Ba$_{2}$Mn$_{3}$CuSb$_{3}$Te in P4/nmm was studied in r²SCAN, where its magnetic moment equals 0.0 μB per atom. Within r²SCAN, Mn$_{3}$Fe in Immm is found to have a magnetic moment of 0.0 μB per atom.